Computed values

At the DFT-r2SCAN level, Cu substituting for Si at the coincidence interface of Si-terminated CoSi2(111) with Ru(0001) (most stable site, one solute atom per 0.86 nm², matched at 7:13 surface cells, rotated by 5.2°, Ru strained by 2% and 2%) (remark: an idealized interface, with no sites tried inside the Ru) shows a shortest Cu-Co distance from the solute of 2.38 Å, a shortest Cu-Si distance from the solute of 2.58 Å, a shortest Cu-Ru distance from the solute of 2.69 Å, a Bader charge of the Cu solute of 0.06 e and a Voronoi volume of the Cu solute of 13.0 Å³. At the transition-state theory on PBEsol with r2SCAN+rVV10's prefactor level, a single Ir adatom at a B step (with a triangular microfacet), with Zn in every second site of its edge, of Ir(111) (remark: the same calculation in r2SCAN+rVV10 missed its lab check on barriers; the adatom is metastable, as it's lower once it enters or rearranges the surface; the added element's arrangement is assumed) shows a rate per path of hopping on the terrace (25 °C) of 220000 s⁻¹. At the PBEsol on rescaled r2SCAN geometries level, carbon trapped by the nickel vacancy in NiSi2 in Fm-3m (carbon with 4 Si in its first coordination shell) (remark: not checked against measurements) shows a binding energy of interstitial C to the vacancy (positive if they attract, without zero-point energy) of 1.50 eV and a binding energy of interstitial C to the vacancy (positive if they attract, with zero-point energy from r2SCAN) of 1.50 eV. At the DFT-HSE06 level, Ta on C's site in Si2CN4 in Aea2 shows a distance from the Ta atom to its nearest neighbour, N (charge +2) of 1.78 Å, a displacement of the Ta atom from the lattice site (charge +2) of 2.04 Å, a distance from the Ta atom to its nearest neighbour, N (charge +1) of 1.79 Å, a displacement of the Ta atom from the lattice site (charge +1) of 1.21 Å, a distance from the Ta atom to its nearest neighbour, N (charge -1) of 1.84 Å and a displacement of the Ta atom from the lattice site (charge -1) of 1.21 Å.